First-principles data

rev-vdW-DF2 predicts that cyclo[C(CH2CH3)CH2CH2CH2CH] adsorbed on Al/Ru-terminated RuAl(110) has a shortest C-Ru distance (adsorbate C, surface Ru) of 2.24 angstrom, a shortest H-Ru distance (adsorbate H, surface Ru) of 2.00 angstrom, a longest intra-adsorbate C-C bond length of 1.54 angstrom and a carbon–hydrogen bond length in the adsorbate of 1.14 angstrom.

rev-vdW-DF2 predicts that chd adsorbed on Ru(0001) precovered with 1.3 dmbd per nm² (1.59 nm² cell, chd: 1,3-cyclohexadiene, dmbd: 2,3-dimethylbutadiene) has a shortest C-Ru distance (adsorbate C, surface Ru) of 2.16 angstrom, a shortest H-Ru distance (adsorbate H, surface Ru) of 1.92 angstrom, a longest intra-adsorbate C-C bond length of 1.53 angstrom and a carbon–hydrogen bond length in the adsorbate of 1.15 angstrom.